* Sc3Ru4In [C2/m]: r2SCAN D(E) averaged from about 0.4 eV below to about 0.4 eV above E_F 0.813 states/eV per atom
* orthorhombic NpSb2(110) surface [Cmce], 8.6 Å thin film: PBEsol D(E) averaged from about 0.4 eV below to about 0.4 eV above E_F 2.423 states/eV per atom, spin polarisation near the Fermi level 81.62 %, maximum local spin moment 3.696 μ_B
* tetragonal Y4Sb3Bi [I4/mmm]: MGGAC (remark: doubtful: the average over energy may be far from the value at the Fermi level itself, and can even change the other way) D(E) averaged from about 0.4 eV below to about 0.4 eV above E_F 0.097 states/eV per atom
* γ-MoC, nitrogen replacing carbon (NC), 1 out of 18: optB88-vdW D(E) averaged from about 0.4 eV below to about 0.4 eV above E_F 0.206 states/eV per atom
* D019 Ti3Sn, lead replacing tin (PbSn), with 16.7% lead: PBEsol D(E) averaged from about 0.4 eV below to about 0.4 eV above E_F 1.222 states/eV per atom
* Ta3WTi2C6 [P-1], neutral Ta vacancy (site 2 of 2), 24-atom cell: HSE03+SOC D(E) averaged from about 0.4 eV below to about 0.4 eV above E_F 0.226 states/eV per atom
* monoclinic NbSe2 [Cm], antimony replacing selenium (SbSe) (site 2 of 2), 1 out of 24: GFN1-xTB (tight binding) (remark: doubtful: the cells may differ in a second way, such as a distortion that only some of them made, so their differences needn't come from the stated change) D(E) averaged from about 0.4 eV below to about 0.4 eV above E_F 1.127 states/eV per atom
* La6AlBi [P4/mmm]: MS-B86bl D(E) averaged from about 0.4 eV below to about 0.4 eV above E_F 1.187 states/eV per atom
* tetragonal Sc4CS3 [I4/mmm]: r2SCAN D(E) averaged from about 0.4 eV below to about 0.4 eV above E_F 0.347 states/eV per atom
* tetragonal Hf3Si2 [P4/mbm], lead replacing hafnium (PbHf) (6-fold site), 1 out of 18: HSE06 D(E) averaged from about 0.4 eV below to about 0.4 eV above E_F 0.448 states/eV per atom
* rhombohedral ordered Ba0.75Sr0.25Mg2 [R3m]: LDA D(E) averaged from about 0.4 eV below to about 0.4 eV above E_F 0.887 states/eV per atom
* trigonal ordered W0.5Mo0.5CuAl4 [P312], neutral molybdenum on the copper site (MoCu) (next to 9 Al and 3 W), 36 atoms per supercell: LDA D(E) averaged from about 0.4 eV below to about 0.4 eV above E_F 0.479 states/eV per atom